Computed values

At the DFT-PBEsol level, AlLiSi (P63mc) shows a net magnetization of 0.00 Bohr magnetons per atom. At the DFT-PBEsol level, HfNZr (P3m1) shows a net magnetization of 0.00 Bohr magnetons per atom. At the r2SCAN+rVV10 level, KP8 (P1) shows a net magnetization of 0.00 Bohr magnetons per atom. According to DFT-r2SCAN, K2Nb2O12Si3 (C2/c) has a net magnetization of 0.00 Bohr magnetons per atom. According to DFT-r2SCAN, H3Li2NaPt (P4/mmm) has a net magnetization of 0.00 Bohr magnetons per atom. At the r2SCAN+rVV10 level, silver(I) nitrate (R-3c) shows a net magnetization of 0.00 Bohr magnetons per atom. At the DFT-r2SCAN level, H5NiTi4 (Cmc21) shows a net magnetization of 0.00 Bohr magnetons per atom. At the DFT-r2SCAN level, BaCl3 (P21/m) shows a net magnetization of 0.25 Bohr magnetons per atom. At the r2SCAN+rVV10 level, As2Cl8O3Te2 (P-3) shows a net magnetization of 0.00 Bohr magnetons per atom. At the DFT-r2SCAN level, B2O6Pb3 (R-3c) shows a net magnetization of 0.00 Bohr magnetons per atom. According to DFT-r2SCAN, LiNOSi (Pnma) has a net magnetization of 0.00 Bohr magnetons per atom. According to DFT-r2SCAN, Y2RhGeH3 (Amm2) has a net magnetization of 0.00 Bohr magnetons per atom.